DFT results

[GGA-PBE] cubic TiVMoMn (space group F4̄3m, no. 216): average volume per atom = 14 Å³/atom
[r²SCAN] CuNi(TeO3)2 (space group P21/c): largest atomic magnetic moment = 1.62 μ_B, saturation magnetization = 0.00 T, energy by which FM order is favored over the best competing order = -18 meV per magnetic atom
[r²SCAN] triclinic Cu₂ZnTcO₆ (space group P1̄, no. 2): average volume per atom = 11 Å³/atom
[GGA-PBEsol] monoclinic Na₄Zr₅S₁₁ (space group P2/m, no. 10): formation energy = -1.5 eV/atom
[r²SCAN] tetragonal Mn₃CrRh₄Te₄ (space group P4̄m2, no. 115): largest atomic magnetic moment = 4.08 μ_B, saturation magnetization = 0.78 T, magnitude of the spin polarization at the Fermi level = 71 %, energy by which FM order is favored over the best competing order = 29.3 meV per magnetic atom
[HSE] monoclinic Li₃Lu₄AuO₈ (space group Pm, no. 6): formation energy = -2.8 eV/atom
[GGA-PBEsol] tetragonal La₂MgSi₂ (space group P4/mbm, no. 127): formation energy = -0.7 eV/atom
[r²SCAN+U] tetragonal FeO (space group P4₂/m, no. 84): total magnetic moment per atom = 0.0 μB per atom
[r²SCAN+rVV10] NaSrBi (space group P-62m): formation energy = -0.9 eV/atom
[HSE] rhombohedral Na₃La₅Sb₆ (space group R3, no. 146): calculated electronic band gap = 0.7 eV
[r²SCAN+rVV10] orthorhombic KHgCl₃ (space group Pnma, no. 62): total magnetic moment per atom = 0.0 μB per atom
[GGA-PBE] tetragonal CsNa₂MnS₄ (space group I4̄2m, no. 121): largest atomic magnetic moment = 1.65 μ_B, saturation magnetization = 0.00 T, energy by which FM order is favored over the best competing order = -7.2 meV per magnetic atom
[r²SCAN] orthorhombic Cs₅Ru₂O₉ (space group C222₁, no. 20): formation energy = -1.4 eV/atom
[GGA-PBE] orthorhombic Zn₂NiO₄ (space group Imma, no. 74): bulk modulus B = 152 GPa
[r²SCAN+rVV10] trigonal Cd₃U₂Cl₁₂ (space group P3̄, no. 147): calculated density = 5.25 g cm⁻³, ΔE vs. competing phases = 102 meV atom⁻¹, atomization energy per atom = 3.63 eV/atom
[r²SCAN+U] orthorhombic KNiO(PO₄) (space group Pna2₁, no. 33): average volume per atom = 13 Å³/atom